{"formula": "Y3Rh2AuZn3", "sg": "P-62m", "xc": "r2SCAN", "principal component of the electric field gradient at the yttrium site [×10²¹ V/m²]": -2.20, "(Vxx − Vyy)/Vzz at the Y site": 0.76, "principal component of the electric field gradient at the rhodium site [×10²¹ V/m²]": 9.89, "(Vxx − Vyy)/Vzz at the Rh site": 0.00, "principal component of the electric field gradient at the zinc site [×10²¹ V/m²]": 0.96, "(Vxx − Vyy)/Vzz at the Zn site": 0.50}
{"formula": "calcium ruthenium trioxide", "sg": "R-3c", "xc": "r2SCAN", "reflectivity (450 nm) [%]": 26, "reflectivity (550 nm) [%]": 22, "reflectivity (633 nm) [%]": 18, "reflectivity (650 nm) [%]": 17}
{"formula": "In3TaO7", "sg": "P-1", "xc": "r2SCAN", "shear modulus [GPa]": 61.5, "Young modulus [GPa]": 164, "Poisson ratio": 0.34, "density [g/cm^3]": 7.80, "K [GPa]": 161, "universal elastic anisotropy index": 1.9}
{"formula": "SmPdIn", "sg": "P-62m", "xc": "r2SCAN", "real permittivity ε′ at 633 nm": 1.7, "imaginary part of the relative permittivity at 633 nm": 17}
{"formula": "MoFe2B", "sg": "Cmcm", "xc": "r2SCAN", "Mo 4d electron count per atom (filled states)": 5.3, "normalized first moment of the occupied Mo 4d projected density of states about EF [eV]": -3.02, "Fe 3d electron count per atom (filled states)": 6.7, "normalized first moment of the occupied Fe 3d projected density of states about EF [eV]": -2.85, "B 2p electron count per atom (filled states)": 2.8, "normalized first moment of the occupied B 2p projected density of states about EF [eV]": -4.37}
{"formula": "FrVN2", "sg": "Fd-3m", "xc": "r2SCAN", "computed band gap [eV]": 0.8}
{"formula": "Li4Sr3Si2N6", "sg": "C2/m", "xc": "r²SCAN + spin-orbit coupling", "spin-splitting energy ΔE (VB) [meV]": 0.00, "α (VB spin splitting) [eV Å]": 0.00, "CB spin splitting [meV]": 0.00, "conduction-band spin-splitting coefficient α [eV Å]": 0.00}
{"formula": "La2Ti3O9", "sg": "C2/m", "xc": "r²SCAN + spin-orbit coupling", "spin-splitting energy ΔE (VB) [meV]": 0.00, "α (VB spin splitting) [eV Å]": 0.00, "CB spin splitting [meV]": 0.00, "conduction-band spin-splitting coefficient α [eV Å]": 0.00}